Computed values

formula  symmetry  case  theory  remark  result
C (carbon)  Fd-3m  H-C pair (H_i–C_i), net spin moment: 0 μB for charge +1, 1 μB for charge 0  r2SCAN + one-dimensional multiphonon theory with HSE06 coupling  other routes probably dominate; such values missed their lab check badly, and real capture can be far faster  direct multiphonon capture cross-section at 300 K (hole capture at charge 0) 2.6e-18 cm²
single interstitial Ag atom in a-GeSe  -  E_F − E_VBM = E_g/2  HSE06 on r2SCAN geometries  not checked against measurements; a learned potential made the glass; no lower charge was tried  most stable charge state 1 e
diffusion of the interstitial C along the Σ7 (321)[-111] symmetric tilt grain boundary in CsCl-type RuAl  -  -  RPBE  not checked against measurements  segregation energy from the same defect in bulk RuAl (negative if bound) -1.15 eV
isolated Ti atom on bare Ge(100) with tilted surface dimers in p(2×2) order  -  including reactive configurations with the surface  r2SCAN+rVV10  this method missed its lab check; an atom lies within the surface; it reacts with the surface, and a lower structure may well be missing  binding energy against the free atom (positive if bound) 5.12 eV
4H-silicon carbide  -  vanadium at the Si position paired with P at the C position, 4H polytype, charge +2, on the C site with 4 Si at 1.89 Å and the Si site with 4 C at 1.88 to 1.89 Å, atom: C with 3 Si at 1.89 to 1.92 Å and 1 V at 1.90 Å, 1.9 Å from the defect  PBEsol ΔSCF on r2SCAN geometries  such values missed their lab check  core-level C 1s binding-energy shift (relative to the same site in the perfect crystal) 0.73 eV; core-level C 1s binding-energy shift (relative to the mean over C's sites in the perfect crystal) 0.71 eV
low-cristobalite SiO2(101) (single-silanol coverage: 4.9 nm⁻²)  -  band of the bend of OH bonded to Mo (one mode per cell) at the reacting site before the step O-MoCl3(OH)* + H2O → O-MoCl2(OH)2* + HCl (earlier: MoCl5 binds at O-H and loses Cl as HCl, then H2O replaces the grafted group's Cl with OH, releasing HCl), lateral cell size 1.6 nm²  DFT-PBEsol  such values missed their lab check in r2SCAN+rVV10  harmonic wavenumber 1187 cm-1
zinc-blende Si0.5Ge0.5  -  Cr at the Si position, an ordered alloy, charge -1, spin 3/2, about C3v symmetry, nucleus: Si with 4 Ge at 2.37 to 2.41 Å, 3.87 Å from the atom with the most spin, mean of 3 alike  r2SCAN on HSE06 geometries  may be spin-contaminated; the isotropic part lacks core polarization  isotropic ²⁹Si hyperfine coupling a -4.37 MHz; axial ²⁹Si hyperfine coupling b (A∥ = a + 2b) 0.27 MHz
ZnO (zinc oxide)  -  Na-N pair (Na_Zn–N_O), charge -1, C3v symmetry, local vibrational mode: the highest of 2, 2-fold degenerate  DFT-r2SCAN  its lab check passed, but had no case like this  isotope shift of the harmonic wavenumber (¹⁵N in place of ¹⁴N at the defect's N) -17.1 cm-1
H at an interstitial site in amorphous In-Al oxide (In:Al = 2:1 at. ratio)  -  In–H–In bridge in charge state -1, bonds of 1.88 and 2.05 Å, min. H···O separation 2.54 Å  DFT-r2SCAN  a learned potential made the glass; this method's wavenumbers just missed their lab check  highest harmonic wavenumber of H 1284 cm-1; Bader charge of H -0.45 e
amorphous oxide of In and Zn in the atomic ratio 1:1  -  O atom (bonded to 2 In and 2 Zn at 2.00 to 2.16 Å), quenched sample no. 5, free of defects  HSE06 on r2SCAN geometries  such values missed their lab check; a learned potential made the glass  quadrupole coupling C_Q of ¹⁷O 3.09 MHz
clean Pt(111) single-crystal surface  -  ordered monolayer of the phosphonic acid C12H11O3P (R-PO(OH)2 → RPO3H* + ½ H2, R = biphenyl-4-yl), 1-molecule cell, 3.75 molecules/nm²  rev-vdW-DF2  not checked against measurements  reaction energy per molecule (from the uncoated surface and the gas, negative if favourable) -1.48 eV; reaction energy per area (from the uncoated surface and the gas, negative if favourable) -5.5 eV/nm²; work function of the uncoated surface 5.99 eV
amorphous oxide with a metal composition of In:Ga:Zn = 4:1:1  -  In atom (bonded to 5 O; 2.70 Å from the defect) at interstitial H (charge -1; as a hydroxyl; nearest metals In at 2.6 Å, In at 2.7 Å, In at 2.7 Å, In at 2.7 Å and In at 2.7 Å)  DFT-r2SCAN  not checked against measurements; a learned potential made the glass; the structure isn't a minimum in HSE06; it may ionize in a larger cell; metals trap two of the electrons, and in HSE06 such forms are almost never as stable as charge +1; without the cell's charged background, about 0.2 eV higher per unit of positive charge; with the core hole its sign may differ  initial-state In 1s binding-energy shift (relative to its element's mean in the defect-free film) 0.17 eV; initial-state In 1s binding-energy shift (relative to the same atom without the defect) 0.27 eV
Ni substituting for Co at the Σ5 (310)[001] symmetric tilt grain boundary in fluorite CoSi2  -  substituting for Co 0.2 Å from the boundary plane, one solute atom per 0.89 nm²  DFT-r2SCAN  not checked against measurements  segregation energy from a substitutional site in bulk CoSi2 (negative if bound) -0.13 eV
In2O3 in the amorphous phase  -  O atom (bonded to 3 In; 3.85 Å from the defect) at interstitial H (charge +1; as a hydroxyl; nearest metals In at 2.6 Å, In at 2.7 Å, In at 2.7 Å, In at 2.9 Å and In at 2.9 Å)  LAK on r2SCAN geometries  such values missed their lab check; a learned potential made the glass  quadrupole coupling C_Q of ¹⁷O 4.26 MHz
BN  F-43m  vacancy of B, net spin 2 μB at charge -1 and 1 μB at charge -2  DFT-HSE06  -  mass-weighted displacement ΔQ between the charge states (-1/-2) 0.53 amu^½ Å; largest displacement of an atom between the charge states (-1/-2) 0.05 Å
Si2N2O (disilicon dinitride oxide)  -  primary Si recoil, sinoite-type, a > b > c, 3 N + 1 O coordinated site, 200 atoms, T = 0 K, PKA direction [-1 0.3 -0.33], 23° off the closest bond, passing 0.6 Å from the O atom 1.5 Å ahead, one run with a 32.6 eV recoil  r2SCAN molecular dynamics  -  closest O-Si approach in the cell 1.17 Å; closest Si-Si approach in the cell 2.35 Å
an O vacancy near the interface of SiO2 on Si(001)  -  5.9 Å into the amorphous SiO2 from interface 1, total charge 0, reaction: Si-Si + HCl → Si-Cl + H-Si  r2SCAN+rVV10 + transition-state theory with a kT/h prefactor  one path at one site in one model; may include a change elsewhere in the stack; not checked against measurements  log10 of the zero-point-corrected forward rate per second (at 125 °C) -11.0; log10 of the zero-point-corrected forward rate per second (at 400 °C) -1.0; log10 of the zero-point-corrected reverse rate per second (at 125 °C) -5.1; log10 of the zero-point-corrected reverse rate per second (at 400 °C) 2.5
tetragonal (P42/nmc) HfO2 with Y on 6.25% of the cation sites and P on 6.25% of the cation sites  -  stress-free, one quasi-random Hf28Y2P2O64 cell  r2SCAN+rVV10  the tetragonal cell is distorted, and is tetragonal only on average  effective coordination number of O 3.0; mean bond length of O 2.057 Å
hexagonal lanthana  -  Zr-Hf pair (Zr_La–Hf_La), charge +1, spin 1/2, about Cs symmetry, nucleus: La with 7 O at 2.39 to 2.65 Å, 4.0 Å from the atom with the most spin, mean of 2 alike  r2SCAN on HSE06 geometries  this charge is never the stable one; the isotropic part lacks core polarization  isotropic ¹³⁹La hyperfine coupling a 18.2 MHz; axial ¹³⁹La hyperfine coupling b (A∥ = a + 2b) 0.52 MHz
AlN (aluminum nitride)  -  Cl at the N position, net spin moment: 0 μB for charge +2, 1 μB for charge +1  DD-r2SCAN  -  transition level above valence band (+2/+1) 5.18 eV; transition level below conduction band (+2/+1) 1.47 eV
pristine amorphous InGaZnO4  -  etch step (*Br)(*OH)GaBr2 → the surface without it + GaBr3(g) (GaBr3 leaving; once the site has reacted with 3 HBr), Ga center, neighbors before reaction O (1.93 Å), Br (2.28 Å), Br (2.28 Å) and Br (2.39 Å), scission of the 1.93 Å bond, 1.16 nm² cell  rev-vdW-DF2//r2SCAN+rVV10  not checked against measurements; it's only for a move to another site; one patch of a glass that a learned potential made; the saddle may be that of another motion  activation barrier 1.38 eV; reverse barrier (from the adsorbed products) 1.30 eV; overall barrier (largest rise from any state to a later one, desorption included) 1.97 eV
RuSi (ruthenium monosilicide)  Pm-3m  under uniaxial strain perpendicular to (110), in-plane lattice parameters fixed  DFT-r2SCAN  past the first instability in r2SCAN  distance between the Ru-Si neighbours that the load stretches most (at 27% tensile strain) 2.994 Å
Co/Si-terminated CoSi(100) with N in a subsurface interstitial position  -  nitrogen overlayer of 10.3 atoms/nm² (8 per cell), most loosely bound atom at its most stable interstitial site within a depth of 2.15 Å, others left adsorbed  r2SCAN+rVV10 on rescaled rev-vdW-DF2 geometries  the same calculation in rev-vdW-DF2 missed its lab check on pure metals; the slab may have a lower magnetic state; metastable, as a structure with a displaced host atom lies lower; reference state: metastable, as a structure with another adatom moved lies over 1 eV lower  energy relative to N on the surface -0.19 eV
H at an interstitial site in amorphous In-Hf oxide (In:Hf = 5:1 at. ratio)  -  site mean  HSE06 + transition-state theory with r2SCAN prefactors  a learned potential made the glass; not checked against measurements; only 7 of 18 sites gave a value; in r2SCAN it would probably ionise first at some sites; a larger cell would probably lower r2SCAN's barrier at some sites  log10 of the lowest-barrier hop's rate per second (charge -1, from H on metal to a hydroxyl, at 100 °C) 2.7; log10 of the lowest-barrier hop's rate per second (charge -1, from H on metal to a hydroxyl, at 250 °C) 5.6; log10 of the lowest-barrier hop's rate per second (charge -1, from H on metal to a hydroxyl, at 400 °C) 7.2
substitutional C on an O site with added H near the amorphous Al2O3/amorphous InGaZnO4 interface  -  in the amorphous InGaZnO4, 0.1 Å away from interface 2  HISS  one site in one model; includes a wider rearrangement of the stack; an unsure charge correction; its depth differs with its charge; the passivant doesn't stay bonded at the defect; not checked against measurements  binding energy (positive if bound) relative to a free H atom (Fermi level at the VBM of amorphous InGaZnO4) 5.75 eV; binding energy (positive if bound) relative to a free H atom (Fermi level at mid-gap of amorphous InGaZnO4) 3.98 eV
amorphous oxide with a metal composition of In:Ga:Zn = 2:1:2  -  O atom (bonded to 3 In and 1 Zn at 2.06 to 2.19 Å), quenched sample no. 5, free of defects  DFT-r2SCAN  such values missed their lab check; a learned potential made the glass  quadrupole coupling C_Q of ¹⁷O -2.66 MHz; field-gradient asymmetry η 0.70
decomposition of SiH3Cl* into SiH2Cl* and H* over Si-terminated C54 TiSi2(111) with CH3CH(CH3)O preadsorbed at 4.4 × 10¹⁴ cm⁻²  -  simulation cell of 1.36 nm² in the surface plane  harmonic transition-state theory on optB88-vdW//rev-vdW-DF2  the same calculation in rev-vdW-DF2 missed its lab check on clean surfaces' barriers; the surface itself rearranges; the layer rearranges into a higher form than its reference, and a lower one may exist; the layer has a lower arrangement that the search missed; counts from the reactant's rearranged layer; the top may be too high, as its layer is in a higher form than the reactant's; the search may have missed a lower arrangement of the layer  log10 of the backward rate constant in s⁻¹ (300 °C, per site at unit coverages) 11.1
splitting of surface-bound WBr5 into adsorbed WBr4 and one bromine adatom on the silicon-terminated (112) face of tetragonal WSi2 precovered with 6.4 chlorine atoms per square nanometer  -  simulation cell of 1.24 nm² in the surface plane  RPBE//rev-vdW-DF2  the layer has a lower arrangement that the search missed; the surface itself rearranges; the layer rearranges into a higher form than its reference, and a lower one may exist; may include a further rebuilding of the surface; any barrier to entering the layer is left out  energy of the transition state relative to the gas-phase reactant 0.98 eV
4-atom Re nucleus on a Cu(111) substrate  -  most stable horizontal arrangement  r2SCAN+rVV10  -  shortest Re-Re distance within the cluster 2.31 Å; shortest distance to a surface Cu atom 2.52 Å; net Bader charge on the cluster 0.26 e; net Hirshfeld spin moment on the cluster 0.0 μB; adhesion energy against the free cluster frozen in this shape (positive if bound) 9.89 eV
aqueous species Fe(C6H4O2)(OH)(H2O)2⁻  -  distorted trigonal bipyramidal, quintet, ligand bound by 2 phenolic O; ligand, in any protonation state: catecholate  B3LYP-D4/C-PCM with no outer waters  -  shortest bond length from Fe to the ligand's phenolic O 2.020 Å; longest bond length from Fe to the ligand's phenolic O 2.118 Å; bond length from Fe to hydroxide 1.951 Å; shortest bond length from Fe to water 2.199 Å; longest bond length from Fe to water 2.294 Å
β-Si3N4(0001) with 6.0 NH2 and 6.0 NH per nm²  -  band of the N-H stretch of hydrogen-bonded NH2 bonded to Si (the lower in wavenumber of 2 such; one mode per cell) at the reacting site after the step N-HfCl(NH2)2* + NH3 → N-Hf(NH2)3* + HCl (earlier: HfCl4 binds at N-H and loses Cl as HCl, then NH3 replaces the grafted group's Cl with NH2, releasing HCl (twice)), 1.5 nm² cell  rev-vdW-DF2  the product may have lower forms  mean length of the stretching bonds 1.037 Å
the aqueous conversion of [Ru(C2H3O2)(OH)(H2O)4] (octahedral, singlet, ligand bound by 1 carboxyl O) to [Ru(C2H3O2)(OH)(H2O)3] (octahedral, singlet, ligand bound by 2 carboxyl O)  -  balanced by liquid water; ligand, in any protonation state: acetate  PBE0-D3(BJ)/SMD//B3LYP-D4 with no outer waters  not checked against measurements  standard Gibbs energy change at 25 °C 11.5 kJ/mol